Calculated properties

formula	case	theory	remark	result
reaction TiCpCl2* → TiCl2* + (Cp)* on Al-terminated Al3Ti(110)	-	rev-vdW-DF2	this method puts whole depositions too far uphill	reaction energy at infinite separation of the adsorbed species 0.80 eV
CNH* dissociation into CN* + H* on ScSi(010) (Sc/Si termination, c < a < b setting)	-	RPBE//rev-vdW-DF2	not checked against measurements; the program warned about an electronic state	reaction energy at infinite separation of the adsorbed species -0.81 eV
otherwise H-covered AlN(0001)	reaction Al(CH3)3(g) + NH2* → NH(Al(CH3)2)* + CH4(g) (exchange with a surface group; the two bonds swap partners) at a surface Al atom, H on three top atoms in four, a neighbouring Al bears H, 1.00 nm² cell	r2SCAN+rVV10	not checked against measurements; the surface rearranged as it relaxed	energy change on going from the separated reactants to the separated products -1.70 eV
methylated amorphous SiO2 (a model of SiOCH), with 2.8 Si-CH3 and 1.4 OH per nm²	reaction Ru(dmbd)(CO)3 → Ru(dmbd)(CO)2* + CO (Ru(dmbd)(CO)3 = tricarbonyl(2,3-dimethylbutadiene)ruthenium) at a full inhibitor layer of acetic acid (bound by AcOH + OH* → C2H3O2* + H2O; 0.7 per nm²), 1.45 nm² cell	HSE06-D3(BJ)//r2SCAN+rVV10	not checked against measurements; one patch of a glass that a learned potential made; the slab may have a lower form	energy of the adsorbed products relative to the separated reactants 0.89 eV; ΔE_r for non-interacting reactants going to non-interacting products 1.16 eV